Compound; System; Theory; Bader effective charge of cobalt in the ground state [e]; QTAIM charge of Co in the presence of the core hole, including the hole's charge [e]; Ground-state local spin moment of Co [μ_B]; Local spin magnetic moment on Co in the core-hole state [μ_B]
bare Co(0001) slab; "surface Co atom (bonded to 9 Co, and to C and O of the adsorbate; level with the adsorbate-free surface's top heavy atom; one of 2 alike) beside intact adsorbed CoCp(CO)2, coverage 1.19 per nm²"; r²SCAN on r²SCAN+rVV10 geometries; 0.16; 0.04; 1.71; 0.44